Simulation summary

Task: estimate the r²SCAN ΔSCF on r²SCAN+rVV10 geometries result for an Al atom (bonded to 2 C and Cl, and to N of the surface) of intact adsorbed AlMe2Cl on (10-10) surface of AlN with one NH2 group bound to each outermost aluminum atom and one hydrogen atom to each outermost nitrogen atom (adsorbed at an areal density of 1.08/nm²) (remark: its lab check passed, but had no case like this).
Answer: Al 2p3/2 CLS relative to the substrate component -0.09 eV, initial-state part of BE(Al 2p3/2) − BE(substrate Al 2p3/2) -0.61 eV and Al 2p3/2 final-state shift vs. the substrate line 0.52 eV

Task: estimate the r²SCAN ΔSCF on r²SCAN+rVV10 geometries result for a surface Al atom (bonded to 5 O, and to O of the adsorbate; 0.2 Å below the adsorbate-free surface's top heavy atom; Al-O 1.80 to 2.09 Å, Al-adsorbate O 1.85 Å) beside reacted acetylacetone (enol) (split into C5H7O2 (on Al) and H (on O)) on pristine (1-102) facet of α-phase Al2O3 (adsorbed at an areal density of 0.82/nm²) (remark: other products may be lower).
Answer: Al 2p3/2 CLS relative to the substrate component -0.09 eV, initial-state part of BE(Al 2p3/2) − BE(substrate Al 2p3/2) -0.21 eV and Al 2p3/2 final-state shift vs. the substrate line 0.12 eV